DFT results

Within r²SCAN, Ni on Si's site in diamond cubic Si (Fd-3m) (charge -1, 1 unpaired electron) (remark: rough, as its electronic state depends on the k-points) is found to have a distance of the nickel atom from its nominal lattice position of 0.13 Å.